First-principles data

## atomic C adsorbed on Al/Ir-terminated IrAl(110)
r2SCAN+rVV10//rev-vdW-DF2 results
remark: the same calculation in rev-vdW-DF2 missed its lab check
ΔE_f [CH4(g)/H2(g) reference]: 2.56 eV

## SiHBr2 adspecies on the Si termination of NbSi2(10-12)
optB88-vdW//rev-vdW-DF2 results
remark: the same calculation in rev-vdW-DF2 missed its lab check; some starts fell apart, so it may be short-lived
formation energy relative to HBr(g), SiH4(g) and H2(g): -2.47 eV

## SiN/RhSi(011) (MnP-type, Si-terminated, axes b < a < c)
r2SCAN+rVV10//rev-vdW-DF2 results
remark: the same calculation in rev-vdW-DF2 missed its lab check
formation energy relative to NH3(g), SiH4(g) and H2(g): 0.36 eV

## O vacancy near the amorphous HfO2/amorphous In2O3 interface, z = 1.3 Å into a-In2O3 (z = 0 at interface 1), bonding neighbors: 1 Hf, 3 In, E_F = 0 at the a-In2O3 VBM, O2 molecules as chemical potential reference
HISS results
remark: one site in one model; a nearby site is lower; a lower state of another sort isn't counted; a lower structure may be missing; not checked against measurements
ΔE_f, charge state +2: -3.52 eV